Calculated properties

Calculations on LaCoIrO6 [P312] with r2SCAN+U and HSE06 yield a maximum longitudinal piezoelectric coefficient e_33* of 0.08 C/m2, a largest longitudinal piezoelectric modulus d of 2.7 pC/N, a largest shear component of the piezoelectric strain tensor of 11.4 pC/N, a magnitude of the hydrostatic piezoelectric coefficient d_h of 0.0 pC/N, a max. longitudinal piezo voltage constant g of 16.6 mV m/N and a maximum thickness-mode electromechanical coupling coefficient k_t² of 0.0 %.
With r2SCAN+U and HSE06, we obtain for NiFeGaO4 [P4122, tetragonal] a maximum longitudinal piezoelectric coefficient e_33* of 0.00 C/m2, a largest longitudinal piezoelectric modulus d of 0.0 pC/N, a largest shear component of the piezoelectric strain tensor of 0.0 pC/N, a magnitude of the hydrostatic piezoelectric coefficient d_h of 0.0 pC/N, a max. longitudinal piezo voltage constant g of 0.0 mV m/N and a maximum thickness-mode electromechanical coupling coefficient k_t² of 0.0 %.
With r²SCAN, we obtain for LaSi3N5 [P212121, orthorhombic] a maximum longitudinal piezoelectric coefficient e_33* of 0.44 C/m2, a largest longitudinal piezoelectric modulus d of 2.1 pC/N, a largest shear component of the piezoelectric strain tensor of 4.8 pC/N, a magnitude of the hydrostatic piezoelectric coefficient d_h of 0.0 pC/N, a max. longitudinal piezo voltage constant g of 15.9 mV m/N and a maximum thickness-mode electromechanical coupling coefficient k_t² of 0.4 %.
Calculations on PtSi3P2 [P1, triclinic] with r²SCAN yield a maximum longitudinal piezoelectric coefficient e_33* of 0.32 C/m2, a largest longitudinal piezoelectric modulus d of 1.5 pC/N, a largest shear component of the piezoelectric strain tensor of 2.4 pC/N, a magnitude of the hydrostatic piezoelectric coefficient d_h of 0.2 pC/N, a max. longitudinal piezo voltage constant g of 9.3 mV m/N and a maximum thickness-mode electromechanical coupling coefficient k_t² of 0.2 %.
With r2SCAN+rVV10 and r2SCAN, we obtain for CdIn4P4Se [R3m, rhombohedral] a maximum longitudinal piezoelectric coefficient e_33* of 0.11 C/m2, a largest longitudinal piezoelectric modulus d of 1.3 pC/N, a largest shear component of the piezoelectric strain tensor of 2.3 pC/N, a magnitude of the hydrostatic piezoelectric coefficient d_h of 0.1 pC/N, a max. longitudinal piezo voltage constant g of 12.3 mV m/N and a maximum thickness-mode electromechanical coupling coefficient k_t² of 0.1 %.
Calculations on Cu3PS4 [I-42m, tetragonal] with r²SCAN yield a maximum longitudinal piezoelectric coefficient e_33* of 0.17 C/m2, a largest longitudinal piezoelectric modulus d of 1.7 pC/N, a largest shear component of the piezoelectric strain tensor of 3.1 pC/N, a magnitude of the hydrostatic piezoelectric coefficient d_h of 0.0 pC/N, a max. longitudinal piezo voltage constant g of 17.6 mV m/N and a maximum thickness-mode electromechanical coupling coefficient k_t² of 0.2 %.
With r2SCAN+U and HSE06, we obtain for MgFe3Cr8O16 [P-4m2, tetragonal] a maximum longitudinal piezoelectric coefficient e_33* of 0.09 C/m2, a largest longitudinal piezoelectric modulus d of 0.5 pC/N, a largest shear component of the piezoelectric strain tensor of 1.4 pC/N, a magnitude of the hydrostatic piezoelectric coefficient d_h of 0.0 pC/N, a max. longitudinal piezo voltage constant g of 4.3 mV m/N and a maximum thickness-mode electromechanical coupling coefficient k_t² of 0.0 %.
Calculations on Sn3GeO5 [P21] with r²SCAN yield a maximum longitudinal piezoelectric coefficient e_33* of 0.52 C/m2, a largest longitudinal piezoelectric modulus d of 11.1 pC/N, a largest shear component of the piezoelectric strain tensor of 28.4 pC/N, a magnitude of the hydrostatic piezoelectric coefficient d_h of 1.5 pC/N, a max. longitudinal piezo voltage constant g of 47.2 mV m/N and a maximum thickness-mode electromechanical coupling coefficient k_t² of 1.2 %.
Calculations on ordered Mg0.5Zn0.5O [Pna21, orthorhombic] with r²SCAN yield a maximum longitudinal piezoelectric coefficient e_33* of 1.45 C/m2, a largest longitudinal piezoelectric modulus d of 15.6 pC/N, a largest shear component of the piezoelectric strain tensor of 19.5 pC/N, a magnitude of the hydrostatic piezoelectric coefficient d_h of 1.6 pC/N, a max. longitudinal piezo voltage constant g of 157 mV m/N and a maximum thickness-mode electromechanical coupling coefficient k_t² of 14.3 %.
Calculations on PbZrO4 [I41md, tetragonal] with r²SCAN yield a maximum longitudinal piezoelectric coefficient e_33* of 0.39 C/m2, a largest longitudinal piezoelectric modulus d of 1.7 pC/N, a largest shear component of the piezoelectric strain tensor of 2.0 pC/N, a magnitude of the hydrostatic piezoelectric coefficient d_h of 0.4 pC/N, a max. longitudinal piezo voltage constant g of 8.5 mV m/N and a maximum thickness-mode electromechanical coupling coefficient k_t² of 0.2 %.
Calculations on LaTaN3 [Cm, monoclinic] with r²SCAN yield a maximum longitudinal piezoelectric coefficient e_33* of 3.99 C/m2, a largest longitudinal piezoelectric modulus d of 44.7 pC/N, a largest shear component of the piezoelectric strain tensor of 48.7 pC/N, a magnitude of the hydrostatic piezoelectric coefficient d_h of 29.4 pC/N, a max. longitudinal piezo voltage constant g of 111 mV m/N and a maximum thickness-mode electromechanical coupling coefficient k_t² of 25.2 %.
With r2SCAN+U+rVV10 and HSE06, we obtain for MoOF [P3m1] a maximum longitudinal piezoelectric coefficient e_33* of 0.28 C/m2, a largest longitudinal piezoelectric modulus d of 6.0 pC/N, a largest shear component of the piezoelectric strain tensor of 8.1 pC/N, a magnitude of the hydrostatic piezoelectric coefficient d_h of 5.8 pC/N, a max. longitudinal piezo voltage constant g of 152 mV m/N and a maximum thickness-mode electromechanical coupling coefficient k_t² of 3.5 %.
Calculations on CoIn2GeO6 [R3, rhombohedral] with r2SCAN+U and HSE06 yield a maximum longitudinal piezoelectric coefficient e_33* of 1.94 C/m2, a largest longitudinal piezoelectric modulus d of 8.6 pC/N, a largest shear component of the piezoelectric strain tensor of 6.9 pC/N, a magnitude of the hydrostatic piezoelectric coefficient d_h of 8.5 pC/N, a max. longitudinal piezo voltage constant g of 54.6 mV m/N and a maximum thickness-mode electromechanical coupling coefficient k_t² of 10.5 %.
Calculations on AgCrTeO6 [Cc, monoclinic] with r2SCAN and HSE06 yield a maximum longitudinal piezoelectric coefficient e_33* of 0.58 C/m2, a largest longitudinal piezoelectric modulus d of 5.6 pC/N, a largest shear component of the piezoelectric strain tensor of 8.5 pC/N, a magnitude of the hydrostatic piezoelectric coefficient d_h of 2.7 pC/N, a max. longitudinal piezo voltage constant g of 38.5 mV m/N and a maximum thickness-mode electromechanical coupling coefficient k_t² of 1.9 %.
Calculations on Ag2ZnSiTe4 [I-42m] with r2SCAN+rVV10 and r2SCAN yield a maximum longitudinal piezoelectric coefficient e_33* of 0.03 C/m2, a largest longitudinal piezoelectric modulus d of 0.8 pC/N, a largest shear component of the piezoelectric strain tensor of 1.8 pC/N, a magnitude of the hydrostatic piezoelectric coefficient d_h of 0.0 pC/N, a max. longitudinal piezo voltage constant g of 7.3 mV m/N and a maximum thickness-mode electromechanical coupling coefficient k_t² of 0.0 %.
With r²SCAN, we obtain for CaP2N4 [Cc] a maximum longitudinal piezoelectric coefficient e_33* of 1.43 C/m2, a largest longitudinal piezoelectric modulus d of 15.3 pC/N, a largest shear component of the piezoelectric strain tensor of 27.1 pC/N, a magnitude of the hydrostatic piezoelectric coefficient d_h of 7.2 pC/N, a max. longitudinal piezo voltage constant g of 141 mV m/N and a maximum thickness-mode electromechanical coupling coefficient k_t² of 11.1 %.
With r²SCAN, we obtain for La3Y13O24 [C2] a maximum longitudinal piezoelectric coefficient e_33* of 0.15 C/m2, a largest longitudinal piezoelectric modulus d of 1.0 pC/N, a largest shear component of the piezoelectric strain tensor of 1.8 pC/N, a magnitude of the hydrostatic piezoelectric coefficient d_h of 0.5 pC/N, a max. longitudinal piezo voltage constant g of 8.1 mV m/N and a maximum thickness-mode electromechanical coupling coefficient k_t² of 0.1 %.
With r²SCAN, we obtain for Cu3VTe2S2 [Cmm2, orthorhombic] a maximum longitudinal piezoelectric coefficient e_33* of 0.21 C/m2, a largest longitudinal piezoelectric modulus d of 4.4 pC/N, a largest shear component of the piezoelectric strain tensor of 9.2 pC/N, a magnitude of the hydrostatic piezoelectric coefficient d_h of 1.9 pC/N, a max. longitudinal piezo voltage constant g of 55.7 mV m/N and a maximum thickness-mode electromechanical coupling coefficient k_t² of 0.8 %.
Calculations on CsVP2S7 [C2, monoclinic] with r2SCAN and HSE06 yield a maximum longitudinal piezoelectric coefficient e_33* of 0.34 C/m2, a largest longitudinal piezoelectric modulus d of 10.3 pC/N, a largest shear component of the piezoelectric strain tensor of 22.1 pC/N, a magnitude of the hydrostatic piezoelectric coefficient d_h of 2.7 pC/N, a max. longitudinal piezo voltage constant g of 102 mV m/N and a maximum thickness-mode electromechanical coupling coefficient k_t² of 1.9 %.
Calculations on SrHgGeSe4 [Ama2, orthorhombic] with r2SCAN+rVV10 and r2SCAN yield a maximum longitudinal piezoelectric coefficient e_33* of 0.18 C/m2, a largest longitudinal piezoelectric modulus d of 3.0 pC/N, a largest shear component of the piezoelectric strain tensor of 6.2 pC/N, a magnitude of the hydrostatic piezoelectric coefficient d_h of 4.4 pC/N, a max. longitudinal piezo voltage constant g of 25.9 mV m/N and a maximum thickness-mode electromechanical coupling coefficient k_t² of 0.4 %.
With r2SCAN+rVV10 and r2SCAN, we obtain for HgO [P3221] a maximum longitudinal piezoelectric coefficient e_33* of 0.02 C/m2, a largest longitudinal piezoelectric modulus d of 0.3 pC/N, a largest shear component of the piezoelectric strain tensor of 1.0 pC/N, a magnitude of the hydrostatic piezoelectric coefficient d_h of 0.0 pC/N, a max. longitudinal piezo voltage constant g of 3.5 mV m/N and a maximum thickness-mode electromechanical coupling coefficient k_t² of 0.0 %.
With r²SCAN, we obtain for Cu3NbTe2S2 [Cmm2, orthorhombic] a maximum longitudinal piezoelectric coefficient e_33* of 0.19 C/m2, a largest longitudinal piezoelectric modulus d of 3.9 pC/N, a largest shear component of the piezoelectric strain tensor of 7.5 pC/N, a magnitude of the hydrostatic piezoelectric coefficient d_h of 2.1 pC/N, a max. longitudinal piezo voltage constant g of 56.4 mV m/N and a maximum thickness-mode electromechanical coupling coefficient k_t² of 0.8 %.
With r²SCAN, we obtain for Al9Si2O16(BO3) [Cm, monoclinic] a maximum longitudinal piezoelectric coefficient e_33* of 0.82 C/m2, a largest longitudinal piezoelectric modulus d of 4.9 pC/N, a largest shear component of the piezoelectric strain tensor of 5.5 pC/N, a magnitude of the hydrostatic piezoelectric coefficient d_h of 2.2 pC/N, a max. longitudinal piezo voltage constant g of 72.0 mV m/N and a maximum thickness-mode electromechanical coupling coefficient k_t² of 4.3 %.
Calculations on Na6Pb3P4S16 [R3m, rhombohedral] with r²SCAN yield a maximum longitudinal piezoelectric coefficient e_33* of 0.42 C/m2, a largest longitudinal piezoelectric modulus d of 9.3 pC/N, a largest shear component of the piezoelectric strain tensor of 15.6 pC/N, a magnitude of the hydrostatic piezoelectric coefficient d_h of 15.4 pC/N, a max. longitudinal piezo voltage constant g of 75.0 mV m/N and a maximum thickness-mode electromechanical coupling coefficient k_t² of 4.3 %.